Relaxed structures from a DFT study of these cases:
- C on Si's site with added F near the interface of SiO2 on the polar faces of 4H-SiC
- C on Si's site near the interface of SiO2 on the polar faces of 4H-SiC

They can include metastable forms and reference structures, such as a clean host or a free molecule. Learned potentials proposed many of the starting structures, and made any amorphous part.

A periodic cell (C92FH8O63Si119, charge +1), relaxed in r2SCAN:
283
Lattice="11.0972 0 0 -0.4268 11.089 0 -0.8096 0.6209 25.9901" pbc="T T T"
C 4.089 4.641 0.489
C 4.959 1.647 0.644
C 3.199 7.638 0.613
C 7.984 1.048 0.743
C 0.998 5.312 0.719
C 6.184 6.871 0.694
C 8.299 9.036 0.701
C 2.344 10.579 0.745
C 10.873 0.124 0.764
C 1.909 2.395 0.756
C 10.036 3.061 0.787
C 7.061 3.898 0.776
C 9.209 6.076 0.816
C 0.207 8.302 0.796
C 5.329 9.827 0.783
Si 2.786 5.86 1.143
Si 3.651 2.909 1.222
Si 6.622 2.185 1.347
Si 5.764 5.137 1.28
Si 7.878 7.33 1.346
Si 4.906 8.095 1.322
Si 1.925 8.838 1.315
Si 7.058 10.327 1.272
Si 1.483 0.674 1.369
Si 0.628 3.591 1.376
Si 8.764 4.327 1.388
Si -0.198 6.597 1.427
Si 10.006 9.51 1.371
Si 4.059 11.057 1.351
Si 9.655 1.376 1.497
C 2.791 5.847 3.095
C 6.624 2.162 3.244
C 3.644 2.908 3.158
C 5.758 5.116 3.188
C 7.905 7.324 3.237
C 4.913 8.081 3.216
C 1.942 8.832 3.202
C 7.061 10.315 3.202
C 4.065 11.052 3.236
C 1.491 0.681 3.256
C 9.622 1.403 3.34
C 0.642 3.622 3.262
C 8.764 4.37 3.268
C -0.183 6.587 3.29
C 10.024 9.532 3.26
Si 3.208 1.188 3.848
Si 5.332 3.393 3.837
Si 2.366 4.137 3.806
Si 7.462 5.601 3.848
Si 4.483 6.348 3.806
Si 1.562 7.095 3.786
Si 6.628 8.571 3.847
Si 3.643 9.323 3.846
Si 6.2 0.438 3.86
Si 0.233 1.907 3.917
Si 8.324 2.655 3.905
Si 10.471 4.856 3.889
Si 9.607 7.816 3.885
Si 0.646 10.037 3.864
Si 8.75 10.764 3.901
C 5.325 3.38 5.746
C 2.361 4.138 5.73
C 7.449 5.596 5.745
C 4.495 6.347 5.716
C 1.615 7.113 5.657
C 3.657 9.325 5.745
C 6.204 0.422 5.76
C 3.201 1.178 5.757
C 0.216 1.912 5.798
C 8.321 2.672 5.808
C 10.472 4.886 5.789
C 9.625 7.804 5.788
C 6.639 8.55 5.773
C 0.646 10.037 5.768
C 8.747 10.77 5.788
Si -0.058 6.63 6.226
Si 1.495 0.678 6.397
Si 9.593 1.418 6.394
Si 6.602 2.145 6.383
Si 3.621 2.895 6.383
Si 0.654 3.644 6.376
Si 8.729 4.419 6.416
Si 5.739 5.105 6.362
Si 2.814 5.852 6.355
Si 7.896 7.28 6.407
Si 4.914 8.07 6.366
Si 1.963 8.83 6.359
Si 10.031 9.539 6.391
Si 7.044 10.274 6.405
Si 4.066 11.041 6.386
F 9.902 6.345 8.075
C 0.224 6.719 8.108
C 1.466 0.673 8.292
C 9.558 1.44 8.27
C 6.57 2.108 8.268
C 3.59 2.879 8.289
C 0.618 3.655 8.26
C 5.683 5.087 8.252
C 2.814 5.853 8.264
C 4.883 8.072 8.264
C 1.968 8.847 8.259
C 10.001 9.524 8.28
C 7.033 10.238 8.3
C 4.05 11.031 8.287
C 8.591 4.499 8.364
C 7.815 7.151 8.364
Si 7.868 0.904 8.932
Si 4.867 1.648 8.95
Si 1.884 2.4 8.932
Si 10.003 3.172 8.894
Si 6.901 3.828 8.876
Si 4.021 4.59 8.924
Si 1.159 5.319 8.911
Si 6.063 6.797 8.927
Si 3.196 7.582 8.92
Si 0.281 8.411 8.895
Si 8.298 8.976 8.943
Si 5.31 9.783 8.932
Si 2.352 10.554 8.917
Si -0.685 11.285 8.915
C 8.606 5.964 9.007
C 8.999 6.057 10.463
C 10.023 3.086 10.738
C 6.913 3.818 10.717
C 7.85 0.914 10.84
C 1.874 2.406 10.836
C 3.994 4.601 10.832
C 1.021 5.335 10.796
C 6.091 6.816 10.81
C 3.156 7.568 10.825
C 0.161 8.3 10.762
C 8.27 9.031 10.818
C 5.283 9.776 10.836
C 2.299 10.521 10.806
C -0.696 11.271 10.803
C 4.843 1.638 10.879
Si 8.668 4.307 11.094
Si -0.317 6.553 11.285
Si 1.444 0.671 11.421
Si 5.717 5.077 11.427
Si 7.809 7.295 11.379
Si 1.866 8.798 11.429
Si 9.985 9.544 11.405
Si 9.559 1.413 11.472
Si 6.56 2.141 11.479
Si 3.566 2.892 11.517
Si 0.575 3.617 11.471
Si 2.731 5.844 11.467
Si 4.854 8.06 11.49
Si 6.99 10.273 11.458
Si 3.991 10.989 11.496
C 8.693 4.358 12.813
C -0.357 6.529 13.2
C 1.443 0.674 13.275
C 5.77 5.074 13.296
C 7.86 7.259 13.264
C 1.837 8.792 13.299
C 9.984 9.558 13.266
C 6.988 10.273 13.341
C 9.551 1.452 13.444
C 6.583 2.169 13.405
C 0.529 3.629 13.415
C 2.739 5.855 13.366
C 4.878 8.051 13.423
C 3.985 10.973 13.413
C 3.546 2.915 13.475
Si 10.154 4.797 13.832
Si 7.591 5.438 13.808
Si 9.553 7.811 13.822
Si 8.32 2.884 13.883
Si 4.511 6.297 13.949
Si 1.355 7.061 13.86
Si 0.582 10.044 13.902
Si 8.696 10.772 13.946
Si 6.135 0.418 13.988
Si 3.13 1.141 13.978
Si 0.195 1.873 14.009
Si 5.309 3.405 13.993
Si 6.625 8.52 13.97
Si 2.211 4.191 14.061
Si 3.516 9.211 14.052
C 8.69 4.418 15.14
H 1.12 7.093 15.303
O 9.513 7.92 15.454
O 0.635 10.212 15.545
O 6.027 0.414 15.598
O 2.93 1.018 15.606
O 5.473 3.622 15.62
O 4.754 6.162 15.572
O 6.971 8.533 15.595
O 8.711 10.495 15.571
O 0.408 1.662 15.665
O 1.963 4.467 15.673
O 3.28 8.935 15.661
Si 8.47 8.979 16.135
Si 1.504 0.542 16.243
H 8.679 4.455 16.226
Si 5.152 4.915 16.548
H 10.388 1.768 17.11
Si 2.36 5.13 17.113
O 2.389 6.747 17.071
Si 3.046 8.235 17.126
Si 6.202 0.729 17.163
O 7.429 1.767 17.317
O 3.843 4.579 17.43
O 6.25 5.282 17.667
O 8.745 8.927 17.697
O 4.863 1.435 17.757
O 4.514 8.159 17.785
O 1.206 11.501 17.838
O 6.063 10.382 17.869
O 9.994 1.516 17.957
O 2.067 9.1 18.079
O 1.466 4.574 18.339
Si 8.585 2.144 18.388
O 8.706 3.767 18.507
Si 5.554 9.045 18.641
O 8.936 6.468 18.703
Si 8.373 7.971 18.947
O 6.76 8.048 19.045
Si 1.46 10.322 18.955
Si 4.538 2.202 19.154
O 2.975 2.592 19.275
Si 5.869 5.028 19.268
O 5.474 3.471 19.408
Si 8.692 5.062 19.486
O 0.039 10.013 19.644
Si 1.866 3.692 19.66
H 4.82 5.921 19.749
O 8.141 1.449 19.78
O 4.824 9.537 19.981
O 7.218 5.213 20.143
O 0.517 2.981 20.208
O 2.485 10.662 20.183
O 4.951 1.152 20.303
O 9.028 8.584 20.277
O 9.794 4.857 20.642
Si 4.042 10.752 20.681
Si 10.075 9.688 20.817
O 2.428 4.642 20.877
Si 8.659 1.163 21.279
Si -0.524 3.596 21.302
O 9.241 10.982 21.312
O 9.511 2.471 21.737
O 1.065 6.702 21.753
O -0.23 9.029 22.069
O 7.344 0.924 22.211
Si 1.653 5.246 22.174
O 4.518 10.652 22.229
O 0.404 4.224 22.499
Si 0.211 7.647 22.752
Si 5.623 11.509 23.066
O 9.984 6.806 23.205
O 2.544 5.503 23.505
O 5.231 1.558 23.837
O 1.168 7.934 24.037
O 8.843 4.473 24.106
O 4.157 3.711 24.218
O 9.79 2.049 24.322
O 5.102 6.004 24.302
O 3.967 8.202 24.261
O 6.712 8.248 24.279
O 2.413 10.138 24.327
O 8.727 10.392 24.335
O 6.171 10.648 24.309
O 0.019 11.25 24.331
O 2.635 1.613 24.365
Si 9.61 5.886 24.47
Si 3.705 5.183 24.59
Si 4.098 2.217 24.745
Si 2.469 8.579 24.749
Si 5.348 7.525 24.81
Si 7.338 9.679 24.833
Si 1.521 11.34 24.891
Si 9.653 11.641 24.884
Si 8.816 3.133 25.047
O 7.468 2.144 25.333
O -0.072 5.667 25.283
O 8.578 6.779 25.361
H 1.015 3.029 25.651
H 6.286 4.501 25.671
H -0.631 8.872 25.691
H 4.493 10.461 25.68

A periodic cell (C92FH8O63Si119, charge +1), relaxed in r2SCAN:
283
Lattice="11.0972 0 0 -0.4268 11.089 0 -0.8096 0.6209 25.9901" pbc="T T T"
C 4.04 4.646 0.506
C 4.914 1.642 0.645
C 3.148 7.634 0.625
C 7.94 1.053 0.733
C 0.949 5.313 0.725
C 6.132 6.875 0.691
C 8.255 9.041 0.692
C 10.83 0.13 0.751
C 1.866 2.394 0.755
C 9.992 3.065 0.779
C 7.011 3.902 0.777
C 9.161 6.081 0.805
C 0.161 8.302 0.798
C 5.281 9.825 0.778
C 2.296 10.568 0.756
Si 3.608 2.907 1.224
Si 2.731 5.864 1.163
Si 6.576 2.186 1.344
Si 5.715 5.143 1.286
Si 7.826 7.335 1.331
Si 4.854 8.095 1.325
Si 1.874 8.825 1.337
Si 7.011 10.332 1.258
Si 1.438 0.673 1.368
Si 0.584 3.59 1.375
Si 8.718 4.331 1.38
Si -0.249 6.598 1.427
Si 9.961 9.519 1.355
Si 4.012 11.052 1.355
Si 9.612 1.381 1.485
C 2.722 5.854 3.134
C 6.578 2.164 3.237
C 3.602 2.906 3.159
C 5.705 5.124 3.192
C 7.841 7.334 3.213
C 4.853 8.082 3.217
C 1.879 8.808 3.237
C 9.975 9.548 3.237
C 7.009 10.323 3.187
C 4.013 11.043 3.24
C 1.448 0.679 3.254
C 9.58 1.411 3.326
C 0.6 3.621 3.262
C 8.717 4.375 3.26
C -0.255 6.589 3.29
Si 3.166 1.186 3.847
Si 5.291 3.397 3.834
Si 2.325 4.131 3.813
Si 7.416 5.612 3.838
Si 4.423 6.351 3.819
Si 9.536 7.838 3.841
Si 6.565 8.583 3.831
Si 6.149 0.441 3.855
Si 0.192 1.906 3.913
Si 8.28 2.658 3.891
Si 10.426 4.853 3.886
Si 1.462 7.077 3.857
Si 3.582 9.314 3.861
Si 0.595 10.037 3.864
Si 8.699 10.776 3.882
C 5.302 3.389 5.74
C 2.339 4.121 5.733
C 7.42 5.619 5.732
C 4.422 6.35 5.732
C 9.507 7.873 5.71
C 6.558 8.576 5.749
C 6.15 0.431 5.753
C 3.17 1.174 5.757
C 0.19 1.907 5.793
C 8.286 2.674 5.787
C 10.434 4.861 5.788
C 1.429 7.065 5.796
C 3.575 9.303 5.763
C 0.596 10.034 5.763
C 8.693 10.797 5.767
Si 5.714 5.118 6.348
Si -0.355 6.633 6.286
Si 1.471 0.665 6.391
Si 9.564 1.433 6.384
Si 6.58 2.152 6.376
Si 3.613 2.886 6.384
Si 0.655 3.624 6.386
Si 8.712 4.415 6.391
Si 2.738 5.829 6.384
Si 7.828 7.337 6.364
Si 4.854 8.071 6.373
Si 1.874 8.795 6.387
Si 9.972 9.581 6.368
Si 6.993 10.294 6.389
Si 4.021 11.025 6.387
C 5.752 5.11 8.233
C 10.291 6.838 8.156
C 1.49 0.606 8.283
C 9.572 1.467 8.258
C 6.611 2.149 8.259
C 3.646 2.855 8.292
C 0.742 3.497 8.272
C 8.769 4.579 8.284
C 2.827 5.793 8.295
C 7.886 7.268 8.281
C 4.872 8.055 8.271
C 1.856 8.73 8.279
C 9.956 9.625 8.255
C 7.003 10.282 8.281
C 4.029 11.001 8.287
F 0.075 5.78 8.709
Si 7.033 3.899 8.842
C 8.994 6.237 8.787
Si -0.251 0.231 8.907
Si 7.885 0.933 8.917
Si 4.913 1.634 8.947
Si 1.969 2.278 8.935
Si 10.078 3.177 8.871
Si 4.123 4.563 8.933
Si 6.152 6.822 8.9
Si 3.18 7.534 8.944
Si 0.09 8.408 8.9
Si 8.278 9.055 8.903
Si 5.304 9.775 8.926
Si 2.328 10.473 8.922
Si 1.443 4.968 9.112
C 9.145 6.128 10.429
C 10.088 3.099 10.721
C 7 3.841 10.685
C 7.896 0.923 10.823
C 1.942 2.366 10.845
C 4.077 4.582 10.842
C 6.167 6.819 10.786
C 3.202 7.54 10.843
C 0.194 8.281 10.761
C 8.302 9.052 10.786
C 5.32 9.771 10.828
C 2.339 10.494 10.807
C -0.655 11.271 10.795
C 4.902 1.629 10.872
C 1.154 5.263 10.906
Si 8.753 4.376 11.034
Si -0.248 6.528 11.308
Si 7.897 7.295 11.334
Si 1.489 0.644 11.429
Si 5.803 5.081 11.41
Si 1.905 8.776 11.426
Si 10.015 9.541 11.396
Si 7.03 10.281 11.442
Si 9.604 1.425 11.456
Si 6.623 2.158 11.454
Si 3.632 2.872 11.525
Si 0.637 3.564 11.52
Si 2.832 5.82 11.531
Si 4.915 8.051 11.478
Si 4.035 10.98 11.489
C 8.769 4.38 12.77
C -0.274 6.519 13.221
C 7.928 7.265 13.236
C 1.492 0.66 13.281
C 5.839 5.076 13.284
C 1.888 8.778 13.296
C 10.033 9.555 13.256
C 7.037 10.277 13.325
C 9.601 1.453 13.427
C 6.642 2.176 13.38
C 0.588 3.603 13.444
C 2.821 5.846 13.414
C 4.939 8.046 13.413
C 4.035 10.967 13.406
C 3.608 2.904 13.481
Si 8.379 2.896 13.841
Si 10.216 4.792 13.827
Si 7.662 5.444 13.779
Si 9.616 7.804 13.813
Si 1.424 7.053 13.887
Si 6.688 8.52 13.948
Si 0.632 10.029 13.9
Si 8.743 10.773 13.931
Si 6.187 0.424 13.971
Si 3.181 1.129 13.981
Si 0.239 1.854 14.021
Si 5.374 3.406 13.983
Si 4.59 6.295 13.963
Si 3.571 9.202 14.044
Si 2.274 4.173 14.081
C 8.742 4.412 15.108
H 1.191 7.103 15.327
O 9.568 7.92 15.445
O 0.683 10.189 15.544
O 6.065 0.431 15.582
O 2.97 1.004 15.608
O 5.537 3.62 15.611
O 4.848 6.165 15.583
O 7.026 8.533 15.574
O 8.76 10.498 15.557
O 0.439 1.632 15.674
O 2.012 4.442 15.691
O 3.328 8.921 15.653
Si 8.522 8.98 16.119
Si 1.545 0.521 16.242
H 8.721 4.434 16.194
Si 5.218 4.906 16.551
Si 6.236 0.738 17.15
H 10.424 1.732 17.14
Si 2.417 5.115 17.122
O 2.447 6.731 17.073
Si 3.082 8.228 17.12
O 7.472 1.765 17.301
O 3.904 4.567 17.427
O 6.307 5.263 17.679
O 8.788 8.927 17.683
O 4.905 1.452 17.752
O 4.545 8.165 17.79
O 1.241 11.487 17.839
O 6.089 10.387 17.853
O 10.024 1.499 17.989
O 2.086 9.082 18.067
O 1.519 4.57 18.349
Si 8.611 2.14 18.389
O 8.738 3.763 18.5
Si 5.592 9.05 18.633
O 8.971 6.464 18.686
Si 8.409 7.968 18.927
O 6.796 8.046 19.019
Si 1.486 10.304 18.952
Si 4.577 2.203 19.158
O 3.016 2.594 19.292
Si 5.912 5.022 19.278
O 5.514 3.467 19.431
Si 8.728 5.061 19.474
Si 1.901 3.688 19.674
H 4.862 5.92 19.748
O 0.066 10.011 19.651
O 8.134 1.455 19.777
O 4.878 9.537 19.984
O 7.263 5.215 20.149
O 0.552 2.969 20.213
O 2.52 10.639 20.172
O 4.983 1.14 20.296
O 9.052 8.578 20.263
O 9.836 4.853 20.623
Si 4.072 10.741 20.674
Si 10.084 9.691 20.811
O 2.439 4.648 20.895
Si 8.656 1.165 21.274
Si -0.504 3.585 21.294
O 9.235 10.98 21.297
O 9.521 2.468 21.721
O 1.042 6.7 21.753
O -0.241 9.033 22.076
O 7.343 0.935 22.217
Si 1.642 5.25 22.179
O 4.521 10.65 22.229
O 0.407 4.213 22.503
Si 0.182 7.642 22.751
Si 5.61 11.528 23.065
O 9.95 6.802 23.195
O 2.513 5.524 23.518
O 5.197 1.576 23.819
O 8.805 4.478 24.099
O 1.12 7.922 24.05
O 4.098 3.712 24.231
O 9.741 2.05 24.31
O 5.066 6 24.313
O 3.914 8.191 24.264
O 6.658 8.26 24.274
O 2.366 10.126 24.333
O 8.692 10.388 24.328
O 6.142 10.672 24.318
O -0.02 11.255 24.328
O 2.602 1.597 24.371
Si 9.571 5.891 24.465
Si 3.664 5.188 24.606
Si 4.06 2.212 24.744
Si 5.3 7.526 24.81
Si 2.419 8.569 24.759
Si 7.298 9.684 24.827
Si 1.479 11.33 24.898
Si 9.612 11.644 24.874
Si 8.773 3.138 25.038
O 7.421 2.157 25.326
O -0.115 5.672 25.287
O 8.537 6.787 25.35
H 0.974 3.028 25.649
H 6.233 4.51 25.672
H -0.662 8.87 25.693
H 4.437 10.455 25.675

A periodic cell (C92FH8O63Si119, net moment 1 μB), relaxed in r2SCAN:
283
Lattice="11.0972 0 0 -0.4268 11.089 0 -0.8096 0.6209 25.9901" pbc="T T T"
C 4.051 4.641 0.497
C 4.927 1.636 0.637
C 3.164 7.634 0.619
C 7.952 1.045 0.736
C 1.877 2.39 0.746
C 0.961 5.308 0.715
C 6.148 6.868 0.695
C 8.268 9.034 0.699
C 2.312 10.573 0.743
C 10.842 0.121 0.758
C 10.002 3.057 0.774
C 7.016 3.892 0.761
C 9.172 6.072 0.797
C 0.174 8.299 0.788
C 5.296 9.82 0.782
Si 3.619 2.902 1.221
Si 2.744 5.861 1.165
Si 6.587 2.179 1.346
Si 5.726 5.134 1.289
Si 7.843 7.327 1.346
Si 4.869 8.091 1.334
Si 1.888 8.833 1.326
Si 7.025 10.324 1.275
Si 1.452 0.671 1.37
Si 0.595 3.585 1.374
Si 8.719 4.322 1.37
Si -0.237 6.595 1.422
Si 9.975 9.508 1.372
Si 4.026 11.049 1.356
Si 9.623 1.374 1.494
C 3.618 2.897 3.142
C 2.74 5.851 3.116
C 6.589 2.154 3.237
C 0.609 3.614 3.25
C 8.713 4.36 3.234
C 5.717 5.115 3.19
C 7.867 7.322 3.227
C 4.874 8.076 3.22
C 1.901 8.825 3.204
C 7.027 10.311 3.199
C 4.03 11.041 3.238
C 1.462 0.677 3.251
C 9.591 1.398 3.331
C -0.235 6.58 3.27
C 9.993 9.53 3.253
Si 5.3 3.39 3.839
Si 2.338 4.125 3.809
Si 7.427 5.599 3.849
Si 4.436 6.345 3.826
Si 1.483 7.098 3.833
Si 6.165 0.432 3.865
Si 3.178 1.184 3.852
Si 0.202 1.904 3.919
Si 8.29 2.65 3.897
Si 10.415 4.848 3.868
Si 9.57 7.812 3.883
Si 6.59 8.567 3.851
Si 3.599 9.312 3.863
Si 0.614 10.035 3.873
Si 8.719 10.76 3.9
C 5.314 3.377 5.743
C 2.372 4.095 5.694
C 10.371 4.831 5.713
C 7.425 5.6 5.742
C 4.452 6.347 5.727
C 1.484 7.148 5.693
C 6.171 0.416 5.761
C 3.184 1.166 5.759
C 0.193 1.891 5.791
C 8.289 2.65 5.794
C 9.564 7.824 5.758
C 6.6 8.552 5.766
C 3.612 9.308 5.763
C 0.616 10.042 5.77
C 8.718 10.766 5.782
Si 1.478 0.671 6.404
Si 9.575 1.408 6.394
Si 6.587 2.138 6.386
Si 3.614 2.887 6.384
Si 0.627 3.626 6.388
Si 8.716 4.396 6.399
Si 5.72 5.111 6.363
Si 2.75 5.857 6.395
Si -0.27 6.571 6.399
Si 7.888 7.301 6.4
Si 4.887 8.06 6.38
Si 1.903 8.805 6.38
Si 10.007 9.537 6.395
Si 7.019 10.271 6.404
Si 4.039 11.022 6.395
F 1.027 5.434 7.098
C 5.728 5.104 8.249
C 1.482 0.652 8.297
C 9.558 1.419 8.269
C 6.598 2.139 8.27
C 3.612 2.883 8.295
C 0.631 3.541 8.317
C 8.766 4.538 8.313
C 7.983 7.209 8.314
C 4.92 8.061 8.277
C 1.884 8.753 8.284
C 10.003 9.559 8.281
C 7.024 10.256 8.295
C 4.034 11.011 8.295
C 2.828 5.86 8.364
C 10.59 6.575 8.364
Si 7.878 0.908 8.925
Si 4.885 1.652 8.949
Si 10.034 3.137 8.887
Si 7.015 3.893 8.852
Si 1.015 5.328 8.94
C 9.142 6.144 8.872
Si 6.2 6.802 8.905
Si 3.215 7.557 8.949
Si 0.139 8.282 8.925
Si 8.321 9.009 8.915
Si 5.319 9.775 8.93
Si 2.321 10.494 8.924
Si -0.667 11.283 8.917
Si 1.913 2.372 8.953
Si 4.048 4.604 8.951
C 9.139 6.102 10.489
C 10.043 3.088 10.742
C 6.971 3.842 10.701
C 7.875 0.918 10.835
C 1.049 5.332 10.85
C 6.154 6.821 10.797
C 0.187 8.302 10.807
C 8.298 9.044 10.805
C 5.309 9.779 10.836
C 2.322 10.518 10.814
C -0.671 11.277 10.81
C 4.876 1.643 10.879
C 1.911 2.4 10.858
C 4.039 4.597 10.856
C 3.19 7.573 10.851
Si 8.72 4.37 11.069
Si 1.468 0.671 11.432
Si 5.765 5.088 11.415
Si -0.282 6.554 11.355
Si 7.881 7.288 11.352
Si 1.889 8.798 11.441
Si 10.008 9.547 11.414
Si 9.58 1.425 11.47
Si 6.598 2.161 11.46
Si 3.6 2.895 11.528
Si 0.598 3.618 11.481
Si 2.758 5.84 11.475
Si 4.896 8.059 11.482
Si 7.017 10.277 11.451
Si 4.017 10.993 11.491
C 8.741 4.374 12.802
C 1.472 0.674 13.289
C 5.813 5.081 13.293
C -0.305 6.536 13.271
C 7.906 7.268 13.261
C 1.871 8.795 13.315
C 10.011 9.565 13.281
C 7.018 10.279 13.338
C 9.579 1.457 13.446
C 6.618 2.179 13.393
C 0.561 3.624 13.432
C 2.778 5.857 13.383
C 4.918 8.053 13.422
C 4.016 10.977 13.413
C 3.582 2.916 13.489
Si 10.19 4.802 13.848
Si 7.633 5.448 13.8
Si 9.59 7.816 13.845
Si 8.354 2.898 13.866
Si 4.548 6.299 13.946
Si 1.402 7.067 13.896
Si 0.611 10.043 13.912
Si 8.722 10.781 13.948
Si 6.166 0.428 13.976
Si 3.16 1.143 13.985
Si 0.22 1.874 14.016
Si 5.347 3.413 13.986
Si 6.663 8.523 13.961
Si 2.243 4.192 14.066
Si 3.552 9.213 14.05
C 8.714 4.414 15.136
H 1.206 7.122 15.342
O 9.536 7.939 15.479
O 6.05 0.431 15.591
O 2.956 1.018 15.616
O 5.513 3.624 15.619
O 4.789 6.164 15.576
O 6.993 8.545 15.594
O 0.662 10.209 15.559
O 8.726 10.515 15.58
O 0.426 1.657 15.677
O 1.992 4.468 15.684
O 3.322 8.94 15.668
Si 8.486 8.998 16.138
Si 1.528 0.542 16.245
H 8.693 4.441 16.222
Si 5.184 4.915 16.544
H 10.395 1.74 17.11
Si 2.394 5.129 17.117
O 2.429 6.746 17.099
Si 3.073 8.24 17.126
Si 6.217 0.74 17.154
O 7.443 1.778 17.317
O 3.878 4.573 17.433
O 6.276 5.283 17.672
O 8.753 8.948 17.705
O 4.881 1.444 17.759
O 4.536 8.167 17.798
O 1.224 11.505 17.846
O 6.078 10.394 17.867
O 10.006 1.517 17.967
O 2.087 9.102 18.079
O 1.495 4.579 18.344
Si 8.597 2.148 18.389
O 8.72 3.771 18.513
Si 5.574 9.058 18.643
O 8.948 6.476 18.7
Si 8.388 7.98 18.944
Si 1.475 10.322 18.954
O 6.775 8.058 19.051
Si 4.556 2.209 19.157
O 2.994 2.599 19.289
Si 5.885 5.033 19.268
O 5.494 3.475 19.419
Si 8.704 5.071 19.484
Si 1.881 3.698 19.666
H 4.835 5.925 19.747
O 0.056 10.014 19.651
O 8.141 1.453 19.779
O 4.848 9.55 19.985
O 7.233 5.223 20.146
O 0.53 2.985 20.207
O 2.499 10.662 20.184
O 4.964 1.157 20.306
O 9.043 8.583 20.278
O 9.808 4.864 20.638
Si 4.054 10.758 20.682
Si 10.083 9.693 20.819
O 2.431 4.65 20.887
Si 8.658 1.167 21.278
Si -0.518 3.598 21.297
O 9.242 10.986 21.306
O 9.514 2.475 21.726
O 1.046 6.703 21.751
O -0.236 9.033 22.077
O 7.343 0.93 22.213
Si 1.644 5.252 22.179
O 4.518 10.657 22.232
O 0.403 4.221 22.5
Si 0.19 7.642 22.756
Si 5.615 11.524 23.07
O 9.958 6.8 23.192
O 2.522 5.519 23.511
O 5.212 1.579 23.819
O 1.137 7.921 24.045
O 8.819 4.466 24.093
O 4.108 3.71 24.22
O 9.752 2.039 24.31
O 5.073 6.001 24.305
O 3.93 8.194 24.262
O 6.669 8.257 24.277
O 2.376 10.125 24.324
O 8.701 10.383 24.331
O 6.152 10.664 24.315
O -0.009 11.251 24.325
O 2.616 1.595 24.352
Si 9.579 5.883 24.462
Si 3.673 5.185 24.605
Si 4.07 2.212 24.742
Si 5.312 7.523 24.817
Si 2.435 8.57 24.761
Si 7.309 9.679 24.837
Si 1.492 11.332 24.892
Si 9.624 11.635 24.883
Si 8.786 3.127 25.041
O 7.434 2.142 25.326
O -0.105 5.674 25.277
O 8.538 6.775 25.34
H 0.984 3.021 25.641
H 6.225 4.491 25.657
H -0.66 8.877 25.683
H 4.459 10.45 25.68
